DFT results

crystal  space group  case  functional  remark  result
Ga3 Ni5  Cmmm  +3% strain along [100], no Poisson relaxation  GGA-PBE  -  density of states within about 0.2 eV of the Fermi energy 0.483 states/eV per atom; ΔE vs. the undeformed cell 6.546 meV per atom; σ (uniaxial, tension positive) 5.805 GPa
Bi2 Ga2 In1 P1  I4̄m2  uniaxial strain ε = +1% along [100]  GGA-PBEsol  -  density of states within about 0.2 eV of the Fermi energy 0.151 states/eV per atom; ΔE vs. the undeformed cell 0.328 meV per atom; σ (uniaxial, tension positive) 0.413 GPa
Co2 Fe3 Pt1  P2/m  -0.75% (001) biaxial strain  GGA-PBE  -  density of states within about 0.2 eV of the Fermi energy 0.756 states/eV per atom; spin polarization near E_F -53.44 %; max. atomic spin moment m_s 2.731 μB; ΔE vs. the undeformed cell 1.550 meV per atom; half-trace of the in-plane stress tensor (compression negative) -2.612 GPa
Nb  -  -  WC  -  density of states within about 0.2 eV of the Fermi energy 1.493 states/eV per atom; average band velocity magnitude at E_F 5.701 10⁵ m/s
Ag1 Na2 Nb1 O4  P6̄m2  -  GGA-PBE  -  density of states within about 0.2 eV of the Fermi energy 0.204 states/eV per atom
Mo1 Re1 S3 Se1  P3m1  -  PBE+D3(BJ)  -  density of states within about 0.2 eV of the Fermi energy 0.412 states/eV per atom
Pt1 Si4 Ta2 W1  Pm  uniaxial strain ε = -1.5% along [010]  GGA-PBEsol  -  density of states within about 0.2 eV of the Fermi energy 0.576 states/eV per atom
cubic LuCu₅  -  -  GGA-PBEsol  -  density of states within about 0.2 eV of the Fermi energy 0.541 states/eV per atom
α-Sn  -  +1% (111) biaxial strain  GGA-PBEsol  -  density of states within about 0.2 eV of the Fermi energy 0.055 states/eV per atom
Pd1 Zr1  Pm3̄m  at the lattice parameters of TiPd  SCAN  -  density of states within about 0.2 eV of the Fermi energy 0.913 states/eV per atom; average band velocity magnitude at E_F 6.157 10⁵ m/s
ilmenite CoMnO₃  -  -  LDA (VWN)  not the ground state  density of states within about 0.2 eV of the Fermi energy 1.119 states/eV per atom; spin polarization near E_F -34.00 %; max. atomic spin moment m_s 2.429 μB
Ag1 Cu1 In1 Sn1  Pm  pressure: 6 GPa  GGA-PBE  -  density of states within about 0.2 eV of the Fermi energy 0.327 states/eV per atom